First-principles data

Formula & Case & Functional & Remark & Transition level above valence band of amorphous HfSiO4 (-1/-2) [eV] & Transition level below conduction band of amorphous HfSiO4 (-1/-2) [eV] \\
\hline
single Si vacancy in the near-interface region of HfSiO4 on (001)-oriented Si & 8.6 Å inside the Si from Si/HfSiO4 interface 1 (top (001) face of Si), site with 4 bonds to Si & DFT-HSE06 & one site in one model; the defect moves or rebonds away from this site; not converged with the cell's size; this method missed its lab check & 3.86 & 2.04 \\